Relaxed structures from a DFT study of an interstitial O2 molecule in amorphous Ga-Zn oxide (Ga:Zn = 1:2)

They can include metastable forms and reference structures, such as a clean host or a free molecule. Learned potentials proposed many of the starting structures, and made any amorphous part.

A periodic cell (Ga24O86Zn48, net moment 2 μB), relaxed in r2SCAN:
158
Lattice="12.67 0 0 0 12.67 0 0 0 12.67" pbc="T T T"
O 8.662 9.904 0.03
Ga 0.523 9.102 0.087
Zn 3.409 10.637 0.134
O 6.71 11.648 0.119
O 6.704 7.908 0.378
O 11.809 10.277 0.555
Zn 5.824 0.579 0.696
O 4.065 12.326 0.826
Zn 7.156 6.121 0.92
O 11.914 0.839 1.016
Zn 10.203 9.257 1
Zn 6.893 9.911 0.976
Zn 8.854 3.798 1.105
Ga 10.06 0.633 1.162
Zn 1.048 6.038 1.272
Ga 10.328 6.245 1.306
Zn 4.33 5.676 1.512
O 1.202 7.998 1.48
O 8.953 2.008 1.663
Zn 12.096 11.689 1.889
O 3.001 10.156 1.988
O 0.461 2.906 2.135
O 8.753 5.585 2.084
O 2.643 5.404 2.247
O 11.945 5.799 2.203
O 6.158 1.158 2.489
O 1.381 2.21 2.489
O 5.896 6.171 2.53
O 10.394 7.994 2.547
Zn 4.457 11.297 2.543
O 10.185 12.01 2.484
O 5.979 9.96 2.677
Ga 2.227 8.808 2.849
Ga 7.728 1.849 3.073
Zn 5.66 8.027 3.195
O 0.63 11.472 3.28
Zn 12.148 7.519 3.39
Zn 7.396 5.291 3.507
Zn 12.076 4.52 3.712
O 3.734 8.097 3.733
Zn 4.889 1.666 3.832
Zn 1.998 12.585 3.838
O 7.223 3.414 3.881
Ga 2.798 4.633 3.865
O 3.876 12.552 3.908
Zn 9.216 8.096 3.986
O 0.815 8.751 4.09
O 3.705 3.098 4.169
Ga 9.905 11.997 4.311
O 8.6 0.914 4.379
Zn 6.884 10.242 4.364
O 10.55 3.78 4.534
O 7.35 8.205 4.459
O 1.117 4.074 4.551
Ga 0.096 10.39 4.671
O 10.954 10.333 4.757
O 12.054 6.314 5.038
O 8.531 10.928 5.029
Zn 10.194 2.088 5.223
O 1.328 0.969 5.296
O 8.156 5.653 5.321
Zn 2.23 2.582 5.435
O 3.015 5.737 5.372
Ga 3.701 7.503 5.45
O 10.861 0.354 5.552
Zn 10.091 5.278 5.609
Zn 4.442 12.162 5.739
O 5.627 1.205 5.774
Zn 7.524 3.762 5.77
O 5.664 10.696 5.783
Zn 1.025 5.542 5.869
O 5.421 6.918 5.87
O 9.754 8.046 5.877
Zn 7.592 0.863 6.05
Ga 7.258 7.163 6.076
Ga 9.577 9.884 6.171
O 1.033 10.924 6.161
Zn 11.53 7.487 6.511
Zn 4.747 5.264 6.649
O 8.775 2.552 6.691
O 2.728 8.143 6.819
Ga 1.475 12.64 6.816
O 5.977 3.829 6.933
Ga 4.909 2.221 7.146
O 3.171 2.792 7.115
O 3.272 12.493 7.224
Ga 6.594 10.783 7.337
Zn 11.178 12.443 7.34
O 10.658 5.772 7.432
O 7.976 9.524 7.402
Zn 1.633 9.587 7.381
O 7.595 12.352 7.546
O 10.52 10.603 7.606
O 12.655 8.421 7.732
O 0.972 5.2 7.794
O 7.501 6.69 7.866
O 0.234 0.256 8.131
Zn 2.23 6.872 8.145
O 3.736 5.6 8.207
Ga 9.671 2.654 8.324
O 11.46 3.114 8.343
Zn 2.569 3.989 8.434
Ga 11.936 4.874 8.465
Zn 9.319 6.5 8.575
Ga 11.499 9.459 8.695
O 10.045 0.863 8.762
O 5.705 1.97 8.794
Zn 6.752 3.641 8.812
O 5.466 10.677 8.753
Zn 3.756 11.624 8.876
Ga 8.608 9.434 9.135
O 2.29 10.281 9.109
Ga 8.492 12.61 9.116
O 10.101 8.286 9.261
Zn 12.211 1.5 9.453
O 8.592 3.594 9.459
Ga 6.796 6.678 9.609
O 5.93 4.92 10.009
O 5.134 7.346 10.05
O 8.899 11.019 10.027
O 11.789 5.646 10.134
Ga 4.075 5.73 10.077
O 2.469 7.068 10.093
Zn 5.51 9.42 10.123
O 7.324 8.657 10.174
O 11.961 10.257 10.204
Zn 1.006 11.208 10.225
Ga 5.671 0.993 10.347
O 3.005 4.173 10.297
O 4.115 0.019 10.444
O 8.49 6.353 10.405
O 7.413 0.404 10.528
Zn 2.684 8.944 10.539
Zn 0.936 6.338 10.926
Zn 10.918 7.348 10.897
O 0.025 0.014 10.964
O 12.471 2.663 11.039
Zn 8.734 4.596 11.146
Zn 11.182 11.432 11.485
O 12.62 7.807 11.643
Zn 1.971 3.546 11.716
Zn 11.787 4.313 11.691
O 4.329 9.313 11.664
Zn 5.679 3.937 11.782
Zn 8.27 8.1 11.822
Ga 8.197 11.609 11.755
O 5.332 2.011 11.928
O 1.745 10.148 11.861
Zn 3.463 0.833 12.067
Zn 5.046 7.565 12.086
Ga 0.255 1.306 12.235
O 9.751 12.524 12.201
O 0.885 5.006 12.35
O 4.552 5.66 12.299
O 1.978 1.853 12.56
O 7.37 4.436 12.618
O 10.197 4.685 12.636
O 9.987 7.483 12.619

A periodic cell (Ga24O86Zn48, net moment 2 μB), relaxed in HSE06:
158
Lattice="12.67 0 0 0 12.67 0 0 0 12.67" pbc="T T T"
O 8.668 9.908 0.038
Ga 0.524 9.098 0.088
Zn 3.415 10.618 0.133
O 6.724 11.649 0.127
O 6.71 7.902 0.373
O 11.817 10.271 0.566
Zn 5.828 0.575 0.7
O 4.072 12.313 0.819
Zn 7.15 6.112 0.923
O 11.919 0.84 1
Zn 10.209 9.25 1.001
Zn 6.901 9.912 0.983
Zn 8.858 3.794 1.086
Ga 10.07 0.642 1.167
Zn 1.045 6.033 1.277
Ga 10.32 6.242 1.304
Zn 4.332 5.659 1.524
O 1.207 7.995 1.472
O 8.962 2.011 1.673
Zn 12.103 11.699 1.892
O 3.021 10.128 1.982
O 0.502 2.894 2.113
O 8.753 5.578 2.076
O 2.642 5.385 2.246
O 11.937 5.803 2.2
O 6.16 1.176 2.485
O 1.374 2.174 2.477
O 5.898 6.168 2.531
Zn 4.453 11.289 2.542
O 10.202 12.031 2.493
O 10.376 7.992 2.555
O 5.989 9.954 2.685
Ga 2.223 8.801 2.843
Ga 7.731 1.846 3.074
Zn 5.653 8.025 3.202
O 0.651 11.464 3.269
Zn 12.132 7.524 3.391
Zn 7.405 5.28 3.499
Zn 12.057 4.538 3.724
O 3.722 8.083 3.733
Zn 4.885 1.656 3.834
O 7.228 3.409 3.88
Ga 2.779 4.616 3.86
O 3.879 12.539 3.912
Zn 1.998 12.59 3.851
Zn 9.211 8.113 4.008
O 0.809 8.757 4.073
O 3.691 3.089 4.158
Ga 9.915 11.998 4.314
O 8.589 0.908 4.381
Zn 6.883 10.235 4.381
O 10.543 3.791 4.548
O 1.105 4.064 4.543
O 7.338 8.199 4.478
Ga 0.111 10.398 4.665
O 10.975 10.354 4.77
O 12.059 6.319 5.039
O 8.552 10.908 5.01
Zn 10.171 2.095 5.221
O 1.335 0.968 5.305
O 8.146 5.651 5.323
Zn 2.231 2.582 5.445
O 3.001 5.721 5.359
Ga 3.681 7.484 5.443
O 10.853 0.367 5.547
Zn 10.082 5.285 5.622
Zn 4.445 12.162 5.744
O 5.622 1.21 5.782
Zn 7.51 3.76 5.768
O 5.679 10.709 5.797
Zn 1.018 5.524 5.866
O 5.396 6.896 5.862
O 9.779 8.068 5.879
Zn 7.587 0.864 6.057
Ga 7.221 7.139 6.066
O 1.056 10.926 6.149
Ga 9.59 9.896 6.18
Zn 11.542 7.493 6.512
Zn 4.718 5.239 6.634
O 8.766 2.557 6.694
O 2.706 8.124 6.803
Ga 1.479 12.637 6.82
O 5.969 3.825 6.934
O 3.177 2.8 7.12
Ga 4.908 2.218 7.154
O 3.272 12.499 7.227
Ga 6.602 10.789 7.35
Zn 11.176 12.458 7.333
O 10.658 5.784 7.437
Zn 1.637 9.585 7.378
O 7.995 9.552 7.416
O 10.53 10.615 7.609
O 7.595 12.357 7.558
O 12.648 8.442 7.738
O 0.962 5.196 7.792
O 7.492 6.718 7.856
O 0.232 0.272 8.116
Zn 2.235 6.865 8.149
O 3.734 5.596 8.203
Ga 9.661 2.656 8.325
O 11.442 3.126 8.343
Zn 2.563 3.992 8.441
Ga 11.927 4.879 8.465
Zn 9.312 6.54 8.555
Ga 11.495 9.472 8.699
O 5.463 10.669 8.749
O 10.035 0.871 8.762
O 5.701 1.967 8.797
Zn 6.743 3.636 8.813
Zn 3.759 11.625 8.878
Ga 8.61 9.445 9.145
O 2.291 10.284 9.107
Ga 8.49 12.614 9.126
O 10.101 8.301 9.268
Zn 12.199 1.499 9.448
O 8.582 3.581 9.46
Ga 6.801 6.676 9.602
O 5.93 4.925 10.004
O 5.143 7.338 10.044
O 8.891 11.027 10.036
O 11.794 5.648 10.129
Ga 4.083 5.729 10.064
O 2.475 7.065 10.092
Zn 5.521 9.414 10.117
O 7.331 8.656 10.172
O 11.951 10.259 10.21
Zn 1 11.19 10.241
O 3.015 4.179 10.3
O 4.115 0.03 10.439
Ga 5.671 0.995 10.35
O 8.491 6.355 10.385
O 7.408 0.402 10.531
Zn 2.688 8.945 10.534
Zn 0.936 6.346 10.926
Zn 10.923 7.346 10.899
O 0.027 0.014 10.96
O 12.458 2.659 11.035
Zn 8.728 4.604 11.136
Zn 11.193 11.44 11.502
O 12.623 7.814 11.64
O 4.332 9.304 11.65
Zn 1.976 3.557 11.717
Zn 11.793 4.316 11.684
Zn 5.678 3.942 11.784
Zn 8.27 8.112 11.827
Ga 8.204 11.614 11.765
O 5.335 2.01 11.928
O 1.745 10.139 11.865
Zn 3.476 0.838 12.075
Zn 5.058 7.559 12.074
Ga 0.258 1.308 12.22
O 9.751 12.527 12.215
O 0.886 5.011 12.346
O 4.565 5.657 12.314
O 1.977 1.854 12.534
O 7.374 4.433 12.609
O 10.2 4.687 12.628
O 9.986 7.479 12.62

A periodic cell (Ga24O86Zn48, charge -1, net moment 1 μB), relaxed in r2SCAN:
158
Lattice="12.67 0 0 0 12.67 0 0 0 12.67" pbc="T T T"
O 8.647 9.921 0.031
Ga 0.482 9.106 0.068
Zn 3.405 10.597 0.102
O 6.7 11.674 0.143
O 6.701 7.917 0.346
O 11.78 10.295 0.532
Zn 5.754 0.587 0.704
O 4.011 12.297 0.819
Zn 7.097 6.113 0.894
Zn 10.183 9.271 1.011
Zn 6.877 9.914 0.969
O 11.93 0.894 1.073
O 3.475 3.66 1.124
Zn 8.848 3.808 1.079
Ga 10.077 0.66 1.165
Zn 1.034 6.08 1.278
Ga 10.296 6.249 1.274
Zn 4.242 5.609 1.474
O 1.039 8.052 1.533
O 8.935 2.017 1.652
O 3.06 10.007 1.926
Zn 12.106 11.71 1.871
O 2.567 3.29 2.028
O 8.717 5.598 2.061
O 11.909 5.78 2.162
O 6.103 1.194 2.485
O 2.621 5.945 2.451
O 5.848 6.165 2.493
O 10.363 7.991 2.542
Zn 4.407 11.247 2.542
O 10.19 12.013 2.47
O 5.977 9.944 2.671
Ga 2.239 8.716 2.857
Ga 7.699 1.84 3.05
Zn 5.608 8.005 3.191
O 0.674 11.449 3.237
Zn 12.153 7.529 3.337
Zn 7.341 5.278 3.471
Zn 12.041 4.495 3.642
Ga 2.755 4.602 3.71
Zn 1.988 12.612 3.827
Zn 4.863 1.735 3.851
O 7.203 3.405 3.865
O 3.764 8.245 3.859
O 3.871 12.564 3.877
Zn 9.179 8.037 3.989
O 0.828 8.723 4.126
Zn 6.89 10.206 4.35
Ga 9.907 11.988 4.293
O 8.57 0.894 4.354
O 3.847 3.258 4.392
O 1.093 3.996 4.405
O 10.523 3.775 4.494
O 7.313 8.163 4.479
Ga 0.135 10.384 4.649
O 10.994 10.367 4.752
O 12.039 6.273 4.988
O 8.551 10.886 4.995
Zn 10.161 2.093 5.195
O 1.362 1 5.288
O 8.146 5.622 5.29
O 2.917 5.708 5.336
Zn 2.257 2.625 5.437
O 10.845 0.37 5.526
Ga 3.664 7.442 5.472
Zn 10.093 5.28 5.579
Zn 4.447 12.144 5.702
O 5.613 1.182 5.774
Zn 7.478 3.751 5.755
Zn 0.99 5.451 5.793
O 5.364 6.751 5.817
O 9.816 8.046 5.841
O 5.691 10.701 5.768
Zn 7.578 0.867 6.038
Ga 7.163 7.063 6.045
O 1.072 10.941 6.137
Ga 9.611 9.869 6.151
Zn 4.567 5.075 6.512
Zn 11.582 7.471 6.46
O 8.75 2.547 6.666
Ga 1.494 12.66 6.811
O 5.943 3.782 6.928
O 2.778 8.13 6.878
Ga 4.879 2.168 7.16
O 3.138 2.754 7.171
O 3.296 12.501 7.208
Zn 1.659 9.58 7.347
Ga 6.625 10.782 7.318
Zn 11.196 12.437 7.295
O 10.665 5.776 7.407
O 8.025 9.552 7.407
O 7.611 12.357 7.538
O 10.56 10.598 7.586
O 0.956 5.153 7.743
O 0.009 8.411 7.698
O 7.498 6.703 7.834
O 0.232 0.269 8.109
Zn 2.204 6.804 8.113
O 3.722 5.537 8.176
Ga 9.653 2.656 8.297
O 11.438 3.109 8.272
Ga 11.927 4.857 8.446
Zn 2.546 3.948 8.503
Zn 9.322 6.533 8.522
O 10.044 0.86 8.728
Ga 11.526 9.439 8.671
O 5.478 10.667 8.717
O 5.689 1.935 8.801
Zn 6.724 3.622 8.789
Zn 3.764 11.604 8.854
Ga 8.638 9.444 9.141
O 2.273 10.296 9.09
Ga 8.503 12.601 9.113
O 10.121 8.278 9.246
O 8.565 3.566 9.442
Zn 12.095 1.452 9.452
Ga 6.807 6.654 9.581
O 5.931 4.91 9.99
Ga 4.086 5.735 10.038
O 5.151 7.346 9.989
O 8.94 11.026 10.042
O 11.834 5.619 10.125
O 2.468 7.057 10.06
Zn 5.515 9.391 10.067
O 7.345 8.661 10.16
O 11.966 10.199 10.208
Zn 0.99 11.207 10.224
O 2.981 4.217 10.348
Ga 5.665 0.966 10.357
O 8.504 6.34 10.358
O 4.13 12.629 10.445
O 7.413 0.378 10.522
Zn 2.656 8.932 10.498
Zn 0.987 6.269 10.941
Zn 10.954 7.326 10.879
O 12.639 12.647 10.953
O 12.027 2.548 11.068
Zn 8.748 4.588 11.118
Zn 11.143 11.402 11.455
O 12.656 7.753 11.647
O 4.319 9.309 11.598
Zn 11.83 4.3 11.713
Zn 5.671 3.928 11.768
Zn 8.273 8.107 11.811
O 1.728 10.124 11.843
Ga 8.189 11.633 11.775
O 5.317 1.998 11.908
Zn 3.391 0.762 12.036
Zn 2.302 3.62 12.007
Zn 5.039 7.578 12.054
Ga 0.148 1.328 12.193
O 4.557 5.698 12.247
O 9.752 12.535 12.214
O 1.887 1.801 12.334
O 0.925 4.958 12.399
O 7.365 4.435 12.585
O 10.191 4.715 12.617
O 9.994 7.509 12.59

A periodic cell (Ga24O86Zn48, charge -1, net moment 1 μB), relaxed in HSE06:
158
Lattice="12.67 0 0 0 12.67 0 0 0 12.67" pbc="T T T"
O 8.655 9.924 0.038
Ga 0.487 9.099 0.07
Zn 3.407 10.583 0.107
O 6.718 11.676 0.148
O 6.708 7.912 0.345
O 11.791 10.287 0.544
Zn 5.768 0.588 0.702
O 4.027 12.29 0.803
Zn 7.098 6.107 0.899
Zn 10.191 9.26 1.009
Zn 6.886 9.919 0.975
O 11.932 0.898 1.064
O 3.472 3.623 1.131
Zn 8.851 3.805 1.063
Ga 10.082 0.666 1.169
Zn 1.036 6.069 1.285
Ga 10.293 6.243 1.272
Zn 4.25 5.581 1.483
O 1.069 8.043 1.516
O 8.943 2.02 1.661
O 3.053 10.024 1.937
Zn 12.108 11.719 1.874
O 2.587 3.241 2.015
O 8.72 5.59 2.054
O 11.905 5.781 2.163
O 2.622 5.89 2.445
O 6.112 1.204 2.482
O 5.855 6.159 2.493
O 10.353 7.987 2.547
Zn 4.407 11.257 2.538
O 10.199 12.031 2.476
O 5.979 9.941 2.674
Ga 2.229 8.732 2.851
Ga 7.705 1.838 3.052
Zn 5.603 8.002 3.192
O 0.676 11.459 3.239
Zn 12.138 7.522 3.345
Zn 7.353 5.27 3.466
Zn 12.04 4.487 3.64
Ga 2.746 4.578 3.717
O 3.745 8.219 3.84
Zn 1.98 12.633 3.828
Zn 4.865 1.724 3.853
O 7.214 3.4 3.865
O 3.865 12.566 3.879
Zn 9.178 8.058 4.004
O 0.812 8.737 4.101
Ga 9.91 11.988 4.294
O 8.562 0.889 4.357
O 3.839 3.246 4.393
O 1.088 3.986 4.409
Zn 6.882 10.202 4.363
O 10.528 3.777 4.502
O 7.306 8.161 4.487
Ga 0.135 10.395 4.645
O 11 10.378 4.76
O 12.04 6.276 4.995
O 8.562 10.872 4.978
Zn 10.144 2.093 5.192
O 1.362 1.001 5.298
O 8.143 5.625 5.292
O 2.91 5.696 5.333
O 10.838 0.374 5.521
Zn 2.26 2.621 5.456
Ga 3.647 7.429 5.456
Zn 10.097 5.283 5.58
Zn 4.443 12.151 5.705
O 5.611 1.187 5.782
Zn 7.476 3.754 5.753
Zn 0.986 5.44 5.793
O 5.349 6.754 5.811
O 9.822 8.066 5.846
O 5.697 10.717 5.778
Zn 7.575 0.864 6.045
Ga 7.145 7.055 6.036
O 1.073 10.94 6.131
Ga 9.613 9.883 6.158
Zn 4.563 5.078 6.513
Zn 11.58 7.475 6.466
O 8.747 2.55 6.668
Ga 1.488 12.653 6.81
O 5.943 3.788 6.926
O 2.751 8.115 6.851
Ga 4.887 2.178 7.163
O 3.148 2.755 7.182
O 3.283 12.491 7.206
Zn 1.655 9.577 7.347
Ga 6.623 10.786 7.327
Zn 11.19 12.448 7.291
O 10.663 5.782 7.41
O 8.03 9.571 7.415
O 7.608 12.357 7.548
O 10.556 10.609 7.589
O 0.95 5.152 7.745
O 12.664 8.432 7.7
O 7.487 6.725 7.824
O 0.226 0.282 8.097
Zn 2.221 6.802 8.118
O 3.727 5.536 8.18
Ga 9.649 2.657 8.296
O 11.426 3.12 8.277
Ga 11.922 4.862 8.444
Zn 2.546 3.955 8.507
Zn 9.313 6.56 8.504
O 10.033 0.866 8.729
Ga 11.514 9.453 8.673
O 5.471 10.657 8.713
O 5.697 1.936 8.798
Zn 6.722 3.622 8.79
Zn 3.761 11.605 8.854
Ga 8.635 9.451 9.144
O 2.272 10.293 9.091
Ga 8.501 12.602 9.119
O 10.116 8.29 9.248
O 8.562 3.558 9.439
Zn 12.089 1.451 9.451
Ga 6.809 6.654 9.574
O 5.936 4.916 9.986
Ga 4.093 5.732 10.039
O 5.157 7.34 9.99
O 8.928 11.03 10.046
O 11.835 5.62 10.12
O 2.473 7.054 10.062
Zn 5.524 9.387 10.067
O 7.35 8.659 10.159
O 11.954 10.204 10.209
Zn 0.984 11.187 10.239
O 2.999 4.214 10.35
O 8.503 6.341 10.34
Ga 5.668 0.97 10.352
O 4.131 12.648 10.431
O 7.411 0.376 10.522
Zn 2.663 8.932 10.498
Zn 0.98 6.281 10.94
Zn 10.951 7.322 10.88
O 12.643 12.646 10.956
O 12.043 2.547 11.067
Zn 8.739 4.596 11.108
Zn 11.156 11.406 11.475
O 12.651 7.762 11.644
O 4.322 9.302 11.595
Zn 11.831 4.299 11.705
Zn 5.671 3.933 11.768
Zn 8.272 8.122 11.816
O 1.729 10.115 11.848
Ga 8.198 11.636 11.779
O 5.327 1.996 11.903
Zn 3.411 0.775 12.039
Zn 2.284 3.619 11.993
Zn 5.053 7.572 12.048
Ga 0.154 1.326 12.187
O 9.753 12.537 12.225
O 1.889 1.797 12.319
O 4.566 5.696 12.257
O 0.923 4.965 12.391
O 7.369 4.434 12.578
O 10.194 4.715 12.612
O 9.991 7.501 12.592

A periodic cell (Ga24O86Zn48, charge -2), relaxed in r2SCAN:
158
Lattice="12.67 0 0 0 12.67 0 0 0 12.67" pbc="T T T"
Ga 0.497 9.098 0.045
O 8.678 9.912 0.027
Zn 3.399 10.636 0.059
O 6.73 11.655 0.136
O 6.726 7.942 0.339
O 11.797 10.291 0.532
Zn 5.785 0.571 0.665
O 4.025 12.31 0.783
O 3.867 3.784 0.915
Zn 7.06 6.128 0.89
Zn 10.206 9.256 1.008
Zn 6.904 9.913 0.975
O 11.917 0.904 1.077
Zn 8.804 3.811 1.106
Ga 10.063 0.672 1.163
Zn 1.018 6.059 1.321
Ga 10.281 6.232 1.272
Zn 4.19 5.683 1.419
O 1.063 8.04 1.501
O 8.909 2.014 1.664
O 3.057 10.023 1.894
Zn 12.099 11.721 1.869
O 8.691 5.615 2.061
O 3.504 3.159 2.214
O 11.881 5.774 2.183
O 6.097 1.17 2.455
O 2.583 5.842 2.463
O 5.821 6.2 2.482
O 10.355 7.989 2.545
Zn 4.38 11.292 2.514
O 10.181 12.023 2.467
O 5.957 9.96 2.655
Ga 2.222 8.744 2.831
Ga 7.659 1.832 3.068
Zn 5.586 8.03 3.171
O 0.665 11.469 3.241
Zn 12.133 7.506 3.36
Zn 4.634 1.894 3.474
Zn 7.302 5.3 3.467
Ga 2.855 4.435 3.648
Zn 12.075 4.48 3.665
O 3.735 8.241 3.833
O 3.828 12.641 3.815
Zn 1.947 12.667 3.849
O 7.198 3.422 3.851
Zn 9.151 8.025 3.977
O 0.804 8.736 4.089
Zn 6.868 10.21 4.335
Ga 9.885 11.993 4.291
O 8.561 0.901 4.362
O 1.138 3.936 4.353
O 10.537 3.772 4.501
O 7.295 8.162 4.48
Ga 0.114 10.388 4.637
O 3.85 3.192 4.672
O 10.975 10.371 4.737
O 12.08 6.249 4.996
O 8.54 10.867 4.971
Zn 10.147 2.094 5.2
O 1.288 1 5.33
O 8.123 5.621 5.289
O 2.953 5.667 5.301
Ga 3.644 7.412 5.436
O 10.823 0.365 5.535
Zn 2.207 2.609 5.575
Zn 10.06 5.251 5.594
Zn 4.478 12.244 5.627
Zn 1.053 5.413 5.75
O 5.673 10.732 5.738
Zn 7.423 3.745 5.752
O 5.349 6.763 5.843
O 9.826 8.032 5.819
O 5.653 1.163 5.86
Zn 7.571 0.898 6.06
Ga 7.147 7.064 6.057
Ga 9.603 9.854 6.13
O 1.016 10.911 6.15
Zn 4.531 5.07 6.521
Zn 11.584 7.436 6.46
O 8.75 2.578 6.667
O 2.739 8.075 6.848
Ga 1.47 12.62 6.823
O 5.927 3.806 6.963
O 3.271 12.428 7.144
Ga 4.865 2.187 7.151
O 3.084 2.649 7.323
Zn 1.649 9.541 7.333
Ga 6.63 10.807 7.273
Zn 11.179 12.426 7.3
O 10.652 5.761 7.41
O 8.003 9.53 7.38
O 7.691 12.326 7.51
O 10.534 10.584 7.577
O 0.966 5.129 7.717
O 12.657 8.402 7.696
O 7.502 6.686 7.842
O 0.215 0.232 8.136
Zn 2.23 6.744 8.113
O 3.735 5.478 8.237
Ga 9.639 2.669 8.308
O 11.429 3.106 8.28
Ga 11.946 4.851 8.431
Zn 9.319 6.512 8.545
Zn 2.591 3.893 8.634
O 10.045 0.871 8.739
Ga 11.516 9.439 8.666
O 5.503 10.732 8.694
O 5.689 1.934 8.804
Zn 6.674 3.632 8.845
Zn 3.755 11.616 8.818
Ga 8.635 9.44 9.113
O 2.271 10.291 9.058
Ga 8.517 12.586 9.109
O 10.118 8.27 9.245
Zn 12.085 1.445 9.463
O 8.543 3.567 9.455
Ga 6.785 6.635 9.584
O 5.147 7.388 9.92
Zn 5.526 9.4 9.986
O 8.963 11.012 10.031
O 5.92 4.914 10.071
O 11.841 5.603 10.118
Ga 4.078 5.76 10.129
O 2.457 7.065 10.053
O 7.354 8.677 10.157
O 11.965 10.237 10.181
Zn 1.001 11.222 10.192
Ga 5.653 0.926 10.324
O 8.484 6.339 10.376
O 4.076 12.645 10.42
O 7.404 0.339 10.504
O 2.932 4.256 10.47
Zn 2.652 8.935 10.472
Zn 10.975 7.308 10.868
Zn 1.013 6.231 10.966
O 0.019 12.656 10.987
O 12.014 2.534 11.078
Zn 8.676 4.578 11.14
O 4.327 9.39 11.527
Zn 11.178 11.42 11.469
O 0.01 7.765 11.598
Zn 11.803 4.29 11.71
Zn 8.297 8.104 11.793
O 1.729 10.127 11.819
Ga 8.211 11.608 11.759
O 5.327 1.932 11.883
Zn 5.557 3.891 11.928
Zn 3.402 0.84 12.034
Zn 5.065 7.702 12.023
Ga 0.176 1.354 12.215
Zn 2.378 3.689 12.237
O 4.507 5.882 12.177
O 9.76 12.537 12.208
O 0.873 4.951 12.438
O 1.894 1.845 12.471
O 7.307 4.429 12.62
O 10.155 4.696 12.623
O 10.02 7.496 12.584

A periodic cell (Ga24O86Zn48, charge -2), relaxed in HSE06:
158
Lattice="12.67 0 0 0 12.67 0 0 0 12.67" pbc="T T T"
O 8.679 9.913 0.034
Ga 0.5 9.092 0.052
Zn 3.404 10.605 0.077
O 6.749 11.663 0.152
O 6.73 7.932 0.334
O 11.804 10.282 0.543
Zn 5.792 0.579 0.66
O 4.041 12.296 0.764
Zn 7.069 6.118 0.892
O 3.812 3.72 0.988
Zn 10.208 9.247 1.009
Zn 6.902 9.913 0.978
O 11.918 0.908 1.068
Zn 8.817 3.804 1.085
Ga 10.067 0.677 1.168
Zn 1.028 6.056 1.326
Ga 10.284 6.227 1.269
Zn 4.215 5.612 1.437
O 1.088 8.038 1.492
O 8.912 2.012 1.67
O 3.043 10.043 1.919
Zn 12.098 11.727 1.87
O 8.701 5.604 2.05
O 3.361 3.107 2.22
O 11.884 5.778 2.181
O 6.081 1.218 2.44
O 2.596 5.824 2.46
O 5.835 6.191 2.48
Zn 4.378 11.306 2.514
O 10.188 12.035 2.471
O 10.34 7.986 2.552
O 5.957 9.954 2.659
Ga 2.217 8.749 2.834
Ga 7.651 1.833 3.067
Zn 5.577 8.02 3.179
O 0.66 11.479 3.245
Zn 4.589 1.916 3.441
Zn 12.115 7.504 3.368
Zn 7.324 5.294 3.462
Ga 2.814 4.434 3.656
Zn 12.065 4.469 3.653
Zn 1.936 0.016 3.841
O 7.215 3.423 3.85
O 3.722 8.228 3.832
O 3.821 12.659 3.813
Zn 9.15 8.049 4
O 0.789 8.746 4.073
Ga 9.886 11.99 4.288
O 8.543 0.891 4.355
O 1.118 3.93 4.369
Zn 6.857 10.203 4.351
O 10.536 3.773 4.501
O 7.283 8.157 4.491
Ga 0.115 10.397 4.636
O 3.865 3.246 4.676
O 10.982 10.384 4.748
O 12.057 6.253 5.002
O 8.549 10.85 4.953
Zn 10.121 2.094 5.186
O 1.309 1.011 5.336
O 8.127 5.624 5.29
O 2.908 5.682 5.305
Ga 3.628 7.404 5.435
O 10.811 0.371 5.523
Zn 2.237 2.611 5.582
Zn 10.075 5.262 5.588
Zn 4.476 12.261 5.628
Zn 7.426 3.745 5.747
O 5.679 10.752 5.749
Zn 1.021 5.405 5.758
O 5.328 6.736 5.818
O 9.833 8.057 5.83
O 5.653 1.167 5.878
Ga 7.118 7.042 6.043
Zn 7.568 0.887 6.065
Ga 9.603 9.872 6.142
O 1.021 10.915 6.143
Zn 4.501 5.033 6.481
Zn 11.581 7.448 6.47
O 8.748 2.575 6.667
O 2.741 8.081 6.848
Ga 1.471 12.621 6.818
O 5.934 3.809 6.958
O 3.263 12.421 7.145
Ga 4.886 2.192 7.168
O 3.109 2.653 7.329
Zn 1.651 9.549 7.337
Ga 6.623 10.809 7.288
Zn 11.177 12.443 7.289
O 10.655 5.768 7.414
O 8.011 9.557 7.393
O 7.678 12.328 7.528
O 10.535 10.601 7.58
O 0.958 5.13 7.727
O 12.647 8.429 7.697
O 7.489 6.715 7.829
O 0.211 0.253 8.116
Zn 2.253 6.743 8.112
O 3.742 5.471 8.222
Ga 9.641 2.668 8.301
O 11.423 3.116 8.282
Ga 11.939 4.856 8.437
Zn 9.31 6.548 8.518
Zn 2.586 3.9 8.629
O 10.036 0.875 8.738
Ga 11.508 9.456 8.667
O 5.491 10.703 8.694
O 5.711 1.942 8.809
Zn 6.697 3.637 8.825
Zn 3.758 11.613 8.817
Ga 8.631 9.45 9.12
O 2.273 10.289 9.069
Ga 8.515 12.587 9.118
O 10.115 8.286 9.246
O 8.556 3.567 9.447
Zn 12.08 1.444 9.461
Ga 6.793 6.639 9.573
O 5.155 7.37 9.935
O 5.935 4.92 10.042
Zn 5.529 9.392 10.005
O 8.954 11.016 10.039
O 11.845 5.603 10.12
Ga 4.089 5.743 10.108
O 2.47 7.052 10.056
O 7.356 8.674 10.155
O 11.956 10.235 10.187
Zn 0.997 11.199 10.217
Ga 5.662 0.94 10.326
O 8.49 6.345 10.354
O 4.09 12.663 10.405
O 7.405 0.336 10.51
O 2.962 4.243 10.465
Zn 2.659 8.929 10.476
Zn 10.979 7.309 10.869
Zn 1.011 6.241 10.964
O 0.017 12.653 10.985
O 12.016 2.53 11.079
Zn 8.698 4.591 11.125
O 4.328 9.353 11.544
Zn 11.185 11.422 11.484
O 0.011 7.771 11.6
Zn 11.824 4.287 11.71
Zn 8.296 8.115 11.796
O 1.732 10.116 11.829
Ga 8.218 11.613 11.769
O 5.339 1.95 11.876
Zn 5.596 3.906 11.871
Zn 3.413 0.835 12.03
Zn 5.076 7.655 12.02
Ga 0.177 1.35 12.207
Zn 2.388 3.684 12.233
O 4.543 5.821 12.194
O 9.761 12.536 12.221
O 1.893 1.836 12.432
O 0.89 4.957 12.434
O 7.332 4.43 12.599
O 10.172 4.697 12.619
O 10.019 7.491 12.585
